According to DFT-PBE, the (010) facet of monoclinic ZrO2 (10.4 Å thick film) (remark: doubtful: it includes the strain energy of another functional's geometry) has an E_surf of 2.23 J m⁻². In experiments on ZrO2 (monoclinic, P21/c), the mean surface energy is 1.9 J/m² (surface enthalpy, derived from experimental data).
At the DFT-PBE level, the (110) facet of PtNiGeSi [#99] (7.1 Å thick film) (remark: doubtful: it includes the strain energy of another functional's geometry) shows an E_surf of 0.56 J m⁻².
According to MACE-MPA-0 (machine-learned potential), the (11-20) facet of rhombohedral LaAlO3 (5.4 Å thick film) has an E_surf of 1.02 J m⁻².
At the DFT-PBEsol level, the (11-20) surface of Al2NP [P3m1] (3.5 Å film) shows an E_surf of 0.50 J m⁻².
According to SCAN, the (010) facet of In2Ga2AlAs5 [#8] (4.1 Å thick film) (remark: doubtful: it includes the strain energy of another functional's geometry) has an E_surf of 0.54 J m⁻².
At the DFT-r2SCAN level, the (11-20) facet of AgAl3 [#187] (4.3 Å thick film) shows an E_surf of 0.98 J m⁻².
According to MACE-MPA-0 (machine-learned potential), the (111) facet of bcc K (7.6 Å thick film) has an E_surf of 0.08 J m⁻². Measurements on K (bcc, Im-3m) find a mean surface energy of 0.149 J/m².
According to DFT-PBE, the (111) facet of cubic Rb2SnBr6 (6.4 Å thick film) has an E_surf of 0.05 J m⁻².
At the DFT-r2SCAN level, the (010) surface of TiW7 [Cmmm] (4.5 Å film) shows an E_surf of 3.26 J m⁻².
At the DFT-PBEsol level, the (11-20) surface of Si3CGe2 [P3m1] (5.4 Å film) (remark: doubtful: the reference from which the result counts may be unsound) shows an E_surf of 0.80 J m⁻².
At the DFT-PBEsol level, the (010) surface of HfZrH4 [C2/m] (5.3 Å film) (remark: doubtful: it includes the strain energy of another functional's geometry) shows an E_surf of 2.00 J m⁻².
According to DFT-PBE, the (100) facet of PbSbO2Br [#107] (5.9 Å thick film) has an E_surf of 0.37 J m⁻².
According to PBE+D3, the (100) facet of CdSb-type ZnSb (9.4 Å thick film) (remark: doubtful: it includes the strain energy of another functional's geometry) has an E_surf of 0.58 J m⁻².
According to DFT-PBE, the (110) surface of NiCuAl2 [P4/mmm] (8.2 Å film) (remark: doubtful: it includes the strain energy of another functional's geometry) has an E_surf of 1.26 J m⁻².
According to revPBE, the (010) facet of Ti2SiGe [#187] (5.2 Å thick film) (remark: doubtful: it includes the strain energy of another functional's geometry) has an E_surf of 1.52 J m⁻².
At the DFT (LDA) level, the (110) surface of TiNbGe4 [F222] (6.5 Å film) (remark: doubtful: it includes the strain energy of another functional's geometry) shows an E_surf of 1.69 J m⁻².